Within LAK on r2SCAN geometries, a Zn atom (bonded to 4 O; 2.69 Å from the defect) at an O vacancy (charge 0; the missing O was bonded to 1 Ga and 3 Zn; nearest metals Ga at 1.5 Å, Zn at 1.5 Å, Zn at 2.6 Å, Zn at 2.7 Å and Ga at 3.6 Å) in a-InGaZnO4 (remark: such values missed their lab check; a learned potential made the glass; the sign means little, as η is near 1) is found to have a ⁶⁷Zn quadrupolar coupling constant C_Q of 28.3 MHz.